r2SCAN+U gives CoZnF₄ in P2₁/c, no. 14 (remark: without LO-TO splitting) a top zone-centre optical mode of 518 cm-1.
DFT (r2SCAN) gives AuGeSiP₃ in Cm, no. 8 (remark: without LO-TO splitting) a top zone-centre optical mode of 490 cm-1.